DFT results

KCuZnSe2 [I-4m2] by GGA-PBE → formation energy per atom -0.70 eV atom⁻¹
Ba5Pb3 [I4/mcm] by r2SCAN+rVV10 → cell volume per atom 44.1 Å^3/atom